1. In2Ga4AlSb7 in Imm2, neutral In-on-Sb antisite (next to 1 Al and 3 Ga), 28-atom cell: DFT-r2SCAN (remark: doubtful) net spin magnetisation per cell 0.222 μ_B, max. atomic spin moment ms 0.032 μ_B
2. Mn2CoPtNi2Al2 in P-4m2, Cd(Mn) center, 1 in every 8 substituted: DFT-PBEsol lattice parameter a 3.901 Å, c lattice constant 6.519 Å, average of the 12 shortest interatomic distances from the doping site 2.678 Å, relative variation of the volume per atom 1.559 %
3. Hf4ZnInC2 in P-6m2, Zn(Hf)× center (site 1 of 2), vs. pure elements, 32 atoms/cell: BEEF-vdW (remark: doubtful: it includes the strain energy of another functional's geometry) energy of formation 3.19 eV
4. SrPbTe2 in P-31m: SevenNet-l3i5 (machine-learned potential) Hill shear modulus 15.04 GPa, modulus of elasticity (Hill average) 38.53 GPa, excess enthalpy over a mechanical mixture of P63/mmc SrTe and P63/mmc PbTe 2.201 meV/atom, Voigt-Reuss-Hill Poisson ratio ν_VRH 0.281, longitudinal wave speed cL in a polycrystal 2.839 km s⁻¹, transverse wave speed cT in a polycrystalline solid 1.567 km s⁻¹
5. Co3Al4 in R-3m, (10-11) slab, 6.8 Å thick film: r2SCAN+rVV10 mean density of states in a window of roughly ±0.2 eV centred on EF 0.438 states/eV per atom, spin polarization near EF -42.55 %, max. atomic spin moment ms 1.402 μ_B
6. Ti5MoCu2 in I4/mmm, neutral Mo vacancy, 32-atom cell, from the pure elements: DFT-r2SCAN energy of formation 2.84 eV
7. half-Heusler NiMnSb in F-43m, Sb(i)× center, 24 atoms per supercell: DFT-PBEsol maximum displacement of a host atom from its unrelaxed position 2.391 Å
8. SrRhCoSi2 in I-4m2, V(Co)× center, 25 atoms per supercell: DFT-r2SCAN average outward displacement of the defect's nearest neighbors -0.085 Å, maximum displacement of a host atom from its unrelaxed position 0.180 Å
9. C15 TiCr2, vanadium on the titanium site, 1 in every 8 substituted: r2SCAN-L mean density of states in a window of roughly ±0.4 eV centred on EF 0.663 states/eV per atom
10. SrCo2Ga3 in Cmcm, Ni(Co) center, 1 in every 8 substituted: WC (remark: doubtful: it includes the strain energy of another functional's geometry) substitutional energy -0.40 eV
11. Sr2PbO4-type Cd2SnO4, Se(O) center (5-fold site), 1 in every 16 substituted: optPBE-vdW substitutional energy 3.14 eV
12. SrZnCl4 in I4_1/a, (001) slab, 10.7 Å thick film: DFT-r2SCAN calculated direct gap Eg,dir 5.247 eV
13. Y8Ru in P-62m, V(Y)× center (14-fold site), supercell of 27 atoms, under yttrium-rich conditions: r2SCAN+D3(BJ)-ATM+SOC (remark: doubtful: it includes the strain energy of another functional's geometry) energy of formation 2.71 eV
14. κ-Co3AlC: DFT-PBEsol mean density of states in a window of roughly ±0.4 eV centred on EF 0.711 states/eV per atom
15. Sc3AgAl3Ge2 in P-62m, (10-10) surface, 17.5 Å film: DFT (LDA) mean density of states in a window of roughly ±0.2 eV centred on EF 0.519 states/eV per atom
16. Ba3RuN3 in P6_3/m: HISS mean density of states in a window of roughly ±0.4 eV centred on EF 0.622 states/eV per atom
17. ScV3B8 in P6/mmm, v(Sc)× center, 48 atoms per supercell: DFT-PBEsol mean density of states in a window of roughly ±0.4 eV centred on EF 0.307 states/eV per atom
18. Sc2Hf3NbN6 in C2/m, neutral N vacancy (site 1 of 2), 36-atom cell, from the pure elements: DFT-HSE06 (remark: doubtful: it includes the strain energy of another functional's geometry) energy of formation 3.57 eV
19. Y6AsSe5 in C2/m, (010) slab, 6.0 Å thick film: DFT-PBEsol work function 2.75 eV
20. CaSn2Bi2 in R-3m, (10-11) slab, 7.7 Å thick film: SOGGA (remark: doubtful) mean density of states in a window of roughly ±0.2 eV centred on EF 0.488 states/eV per atom
21. SrTe3 in P-421m, (100) surface, 3.9 Å film: HSE06+BSE binding energy of the lowest zero-momentum exciton 0.719 eV, excitation energy of the lowest-lying bright excitonic state 1.391 eV
22. HfZrAuAg in P4mm, (110) slab, 4.9 Å thick film: DFT-PBEsol surface energy γ 1.65 J m-2
23. Y3PdZn3Ge2 in P-62m, (10-10) slab, 17.8 Å thick film: DFT-HSE06 calculated band gap 0.00 eV
24. NiGaSi2O6 in R3: DFT-r2SCAN lattice parameter a 4.722 Å, c lattice constant 14.48 Å, density 4.997 g/cm^3, mean nearest-neighbour distance 1.810 Å, average bond length from Si to its 6 closest atoms 1.788 Å